Calculations on MgZrAgIn (#47) with r2SCAN yield a nearest neighbours (Mg–Ag) of 2.98 Å and a nearest neighbours (Zr–In) of 2.98 Å.

Calculations on U3O7S (Pm) with r2SCAN+U yield an electron mass (along c) of 27 m_e.

With r2SCAN+U shifted to the HSE06 gap, we obtain for Cu2Mn2O7 (#15) a refractive index at 589 nm (perpendicular to the bc plane) of 2.32, a refractive index at 589 nm (along c) of 2.93 and a refractive index at 589 nm (along b) of 3.05.

With r2SCAN, we obtain for MgZrAu4 (#65) a states at the Fermi level of 0.33 per eV per atom.

Calculations on Sc4Pt2In5 (P2/m) with r2SCAN yield a width of hyperbolic range of 0.00 eV and a mean interband ε2 from 800 to 2500 nm of 40.

With r2SCAN, we obtain for CaAu4Al (#63) an interband ε2 (0.5 eV) of 113, an interband ε2 (0.75 eV) of 66, an interband ε2 (1 eV) of 59, an interband ε2 (1.25 eV) of 40, an interband ε2 (1.5 eV) of 28 and an interband ε2 (2 eV) of 13.

With r2SCAN+U, we obtain for LaNi2O4 (#15) a field gradient Vzz (La) of -11.0 ×10²¹ V/m², a field gradient's asymmetry (La) of 0.69, a quadrupole coupling size (La) of 54.7 MHz and a highest NQR line (La) of 11.1 MHz.

Calculations on Mn3VO8 (Cmc21) with r2SCAN+U yield a volume of 10.2 Å³/atom.